Computed values

AgCrZrS4 [P2/m] | DFT-PBE | avg. 1NN shell distance (S site) 2.583 Å
In2GaAlS6 [Cm] | DFT-PBE | avg. 1NN shell distance (S site) 2.466 Å
Sb2S3 [C2/m] | r²SCAN+D3(BJ) | avg. 1NN shell distance (S site) 2.737 Å
HfZrNb2S8 [P2/m] | DFT-PBE | avg. 1NN shell distance (S site) 2.824 Å
Ge2BiSb3S8 [Cm] | rev-vdW-DF2 | avg. 1NN shell distance (S site) 2.810 Å
AuBiS2 [P3m1], in the AuBiSe2 lattice | DFT-PBEsol (remark: doubtful) | avg. 1NN shell distance (S site) 2.706 Å
In6S7 [P21/m] | DFT-PBEsol | avg. 1NN shell distance (S site) 2.654 Å
Cd2HgZnS4 [Cm] | DFT-PBEsol | avg. 1NN shell distance (S site) 2.542 Å